Sr₆N₂OF₃ (C2/m), (010) surface, 5.6 Å thick film | r2SCAN meta-GGA | work function: 2.35 eV
NiSnSb (R-3m), (0001) surface, 21.1 Å thick film | rMS-RPBEl | work function: 4.41 eV